Calculated properties

rhombohedral F6SiZn (No. 148) | r²SCAN | ΔE_hydrolysis (to HF) 0.37 eV per H₂O